Computed values

gas-phase reaction Al(CH3CH(CH3)O)(CH3)2 + SiF(OSiH3)3 → Al(CH3)2F + Si(OSiH3)3(OCH(CH3)2), second reactant: a molecular model of a fluoride; surface modeled: silica / PBE0-D3(BJ)//ωB97X-D3(BJ) (remark: not checked against measurements; the pair has a much lower bound form, so the molecule may stay on the site instead) / reaction enthalpy at 298 K -21.6 kJ/mol